PBEsol+D3 predicts that Au₄ZnHgGe₂S₈ [Pm] (remark: doubtful: it includes the strain energy of another functional's geometry) has an excess enthalpy over a mechanical mixture of Pmn21 Au₂HgGeS₄ and Pmn21 Au₂ZnGeS₄ of 4.321 meV atom⁻¹.